compound, symmetry, functional, remark, energy of mixing from RbAlS2 and KAlS2 in the Ama2 structure [meV/atom]
KRbAl2S4, Pm, rSCAN, doubtful: it includes the strain energy of another functional's geometry, 0.495